Calculated properties

crystal	space group	functional	calculated band gap [eV]
Ag2Sb2SeS5	Cm	AM05	0.00